According to LDA, Ge2Sn3S6Se4 (P3m1, trigonal) (remark: doubtful: it includes the strain energy of another functional's geometry) has a ΔEf of -0.34 eV atom⁻¹.
At the mBEEF level, C5H8F4N2O (C2/c, monoclinic) (pressure: 2 GPa) shows a computed band gap of 4.95 eV.
According to r2SCAN, hexagonal LiO (P63/mmc) (+1.5% uniaxial strain along [1-100], other dimensions held) (remark: doubtful) has a hole conductivity effective mass (directional harmonic mean) of 2.578 m₀.
According to PBEsol, PdGeSi (P4/nmm, tetragonal) has a mean atomic volume of 16.6 A^3/atom.